| formula | system | functional | remark | result |
|---|---|---|---|---|
| freestanding ZrO$_{2}$ membrane with (101) faces and 12 cation layers, derived from the monoclinic P21/c polymorph | bare | r2SCAN+rVV10 | not checked against measurements | eff. coordination no., cation layer 1 from the surface, avg. of both faces 4.8; eff. coordination no., cation layer 2 from the surface, avg. of both faces 5.9; eff. coordination no., cation layer 3 from the surface, avg. of both faces 6.7; eff. coordination no., cation layer 4 from the surface, avg. of both faces 6.6; eff. coordination no., cation layer 5 from the surface, avg. of both faces 6.7; eff. coordination no., cation layer 6 from the surface, avg. of both faces 6.7 |
| freestanding HfO$_{2}$ membrane with (011) faces and 5 cation layers, derived from the monoclinic P21/c polymorph | bare | r2SCAN+rVV10 | not checked against measurements | effective coordination number in cation layer 1, counted from the surface with the higher vacuum level 4.6; effective coordination number in cation layer 2, counted from the surface with the higher vacuum level 6.0; effective coordination number in cation layer 3, counted from the surface with the higher vacuum level 6.8; effective coordination number in cation layer 4, counted from the surface with the higher vacuum level 6.4; effective coordination number in cation layer 5, counted from the surface with the higher vacuum level 5.3 |